r²SCAN+rVV10, harmonic gives Cs<sub>3</sub>Zn<sub>4</sub>Sb<sub>5</sub>O<sub>18</sub> (#150) (element: Cs) an RMS displacement of Cs along one axis at 298 K (r2SCAN) of 0.181 Å.